Simulation summary

Crystal, Symmetry, Method, Energy of formation [eV/atom]
tetragonal Ga₄La₂Pt₃Ti, No. 115, r2SCAN, -0.95
TmCoSi, Pnma, r2SCAN, -0.73
YSc6Te8, Fm-3m, r2SCAN+rVV10, -1.41
monoclinic As₂BaCs₂O₆, No. 12, r2SCAN, -2.00